First-principles data

[r2SCANh] Ag₂(BF₄)F₂ in Pm: maximum on-site magnetic moment = 0.47 μ_B, Js = 0.00 T, energy gain of the FM state over the most stable alternative spin configuration = -1 meV per magnetic atom
[r2SCAN+rVV10] HfCo2Bi in Fm-3m: maximum on-site magnetic moment = 1.43 μ_B, Js = 0.47 T, modulus of the electron spin polarization P(EF) = 16 %, energy gain of the FM state over the most stable alternative spin configuration = 65 meV per magnetic atom
[DFT-r2SCAN] cobalt nickel silicide (CoNi₅Si₃) in Amm2 (remark: the magnetic order is undecided): maximum on-site magnetic moment = 1.01 μ_B, Js = 0.10 T, modulus of the electron spin polarization P(EF) = 1 %, energy gain of the FM state over the most stable alternative spin configuration = 3 meV per magnetic atom
[DFT-r2SCAN] gadolinium zirconium oxide (GdZrO₄) in P-1: maximum on-site magnetic moment = 6.89 μ_B, Js = 0.02 T, energy gain of the FM state over the most stable alternative spin configuration = -4 meV per magnetic atom
[r2SCAN+rVV10] ReBrCl₃ in Pbca: maximum on-site magnetic moment = 1.61 μ_B, Js = 0.00 T, energy gain of the FM state over the most stable alternative spin configuration = -18 meV per magnetic atom
[DFT-r2SCAN] Ba4CoFeN4 in P63/m: maximum on-site magnetic moment = 1.58 μ_B, Js = 0.01 T, energy gain of the FM state over the most stable alternative spin configuration = -24 meV per magnetic atom
[DFT-r2SCAN] HfNb3Fe8 in P3m1: maximum on-site magnetic moment = 2.65 μ_B, Js = 1.17 T, modulus of the electron spin polarization P(EF) = 39 %, energy gain of the FM state over the most stable alternative spin configuration = 13 meV per magnetic atom
[DFT-r2SCAN] intermetallic Fe₆Be₆Al in R-3m: maximum on-site magnetic moment = 2.81 μ_B, Js = 1.33 T, modulus of the electron spin polarization P(EF) = 7 %, energy gain of the FM state over the most stable alternative spin configuration = 97 meV per magnetic atom
[DFT-r2SCAN] iron tantalum oxide (FeTaO₄) in Cm: maximum on-site magnetic moment = 3.66 μ_B, Js = 0.00 T, energy gain of the FM state over the most stable alternative spin configuration = -319 meV per magnetic atom [experimental value: FeTaO4 (P42/mnm): ordered moment 2.96 μB (for Fe, 77 K)]
[r2SCAN+U+rVV10] manganese vanadium iodide (MnVI₄) in Fdd2: maximum on-site magnetic moment = 4.60 μ_B, Js = 0.00 T, energy gain of the FM state over the most stable alternative spin configuration = -6 meV per magnetic atom
[DFT-r2SCAN] ThMnCoSn2 in P4/nmm: maximum on-site magnetic moment = 4.02 μ_B, Js = 0.00 T, modulus of the electron spin polarization P(EF) = 0.00 %, energy gain of the FM state over the most stable alternative spin configuration = -9 meV per magnetic atom
[r2SCAN+rVV10] iron scandium selenide (FeScSe₃) in Fmm2: maximum on-site magnetic moment = 3.34 μ_B, Js = 0.00 T